| Formula | Space group | Case | Functional | Atomic volume [A^3/atom] |
|---|---|---|---|---|
| InZnI3 | #12 | - | rev-vdW-DF2 | 38 |
| VFe2Sn3 | #65 | - | r2SCAN | 19 |
| W4MoGe3 | #140 | - | optPBE-vdW | 16 |
| rock-salt CrC | - | biaxial ε∥ = -1%, (001) plane | PBEsol | 8 |